Calculated properties

Crystal; Space group; Theory; Remark; E_mix (ref. GaPO4 and AlPO4, both P3121) [meV atom⁻¹]
Al2GaP3O12; C2; PBEsol; doubtful: it includes the strain energy of another functional's geometry; 0.371